orthorhombic Al3GaSb2As2 (Cmm2)
functional: LDA
cell volume per atom: 25.2 A^3/atom

tetragonal SnZnHg2S4 (P-42m)
functional: N12
cell volume per atom: 25.5 A^3/atom

tetragonal SrCa3Zn2 (P4/mmm)
functional: PBEsol
cell volume per atom: 30.5 A^3/atom

La3FeAl3Si2 (P-62m)
functional: PET-OMat-S (machine-learned potential)
cell volume per atom: 21.4 A^3/atom

tetragonal Ta2MnRu (P4/mmm)
functional: PBEsol
cell volume per atom: 14.6 A^3/atom

tetragonal Cd2HgS2Te (I-4m2)
functional: SevenNet-l3i5 (machine-learned potential)
cell volume per atom: 29.6 A^3/atom

trigonal PtAg (P-3m1)
functional: PET-OMAD-S (machine-learned potential)
cell volume per atom: 15.7 A^3/atom

monoclinic Zr2Nb2C3 (C2/m)
functional: r2SCAN
cell volume per atom: 13.8 A^3/atom

hexagonal ZrPdSi (P-62m)
functional: PBEsol
cell volume per atom: 16.1 A^3/atom

Sn3S4Se2 (C2/m)
functional: rev-vdW-DF2
cell volume per atom: 24.3 A^3/atom

monoclinic Ag8Ge (C2/m)
functional: GFN1-xTB (tight binding)
cell volume per atom: 18.6 A^3/atom

monoclinic CaZnP (C2/m)
functional: PET-MAD-S 1.6 (machine-learned potential)
cell volume per atom: 21.1 A^3/atom